Simulation summary

crystal, system, functional, remark, "transition-state energy relative to the initial state, excluding zero-point energy [eV]"
N diffusion toward the bulk at the Ru(10-11) surface, "3 N adatoms per cell (4.5 per nm²), the least tightly bound one going from its lowest-energy absorbed state up to 2.15 Å deep to the lowest-energy one 2.15–4.3 Å deep, the rest staying on the surface", r2SCAN+rVV10 on rescaled rev-vdW-DF2 geometries, "not checked against measurements; not the effective barrier, as the route passes a lower minimum that would trap the atom", 1.94
O out-diffusion at the Al-terminated θ-CuAl2(001) surface, "9.6 oxygen adatoms per square nanometer (7 per cell), all left on the surface but the most weakly bound, which reaches its best buried site no deeper than 2.15 Å from its best site 2.15 to 5 Å down", r2SCAN+rVV10 on rescaled rev-vdW-DF2 geometries, "not checked against measurements; the layer reconstructs the surface, and other reconstructions may be lower; a whole plane shifted sideways, so it may depend on the slab's size; a lower minimum on the inner side makes the barrier from there higher; not the effective barrier, as the route passes a lower minimum that would trap the atom", 0.70